First-principles data

rev-vdW-DF2 predicts that AlClI2* → AlClI* + I* on the Al-terminated D0₂₃ ZrAl3(110) surface (remark: the saddle is mainly another motion than the bond's breaking) has an aluminum-iodine distance in the activated complex (bond being broken) of 2.88 angstrom, a modulus of the imaginary harmonic frequency of the transition structure on a rigid slab of 11 cm^-1, a q_ads(TS), net Bader charge of -1.21 e and a zero-point energy correction to the forward activation energy of 0.00 eV.

rev-vdW-DF2 gives the reaction Al(EtCp)I2* → Al(EtCp)I* + I* on Al/Ir-terminated IrAl(110) (remark: DFT didn't follow the whole path) an aluminum-iodine distance in the activated complex (bond being broken) of 2.87 angstrom, a modulus of the imaginary harmonic frequency of the transition structure on a rigid slab of 16 cm^-1, a q_ads(TS), net Bader charge of -0.06 e and a zero-point energy correction to the forward activation energy of -0.01 eV.